First-principles data

Within PBEsol on r²SCAN geometries, V-for-Pd substitution in amorphous Pd80Si20 (average over sites) (remark: not checked against measurements; a learned potential made the glass; only 2 sites gave a value; sites were chosen for an easy hop of the host's atom) is found to have an E_m (hop into adjacent Pd vacancy) of 0.34 eV.